Calculated properties

| crystal | system | method | remark | C_Q (e²qQ/h) of ¹⁷O [MHz] | EFG asymmetry parameter η |
|---|---|---|---|---|---|
| amorphous InGaZnO4 (cooled at 3 K/ps) | O atom (bonded to 3 In; 2.80 Å from the defect) at an O vacancy holding two H (charge 0; as two H on metals; the missing O was bonded to 2 In and 1 Ga; nearest metals Ga at 1.9 Å, In at 2.0 Å, In at 2.5 Å, Zn at 3.1 Å and Ga at 3.4 Å) | r2SCAN | such values missed their lab check; a learned potential made the glass | 3.65 | 0.49 |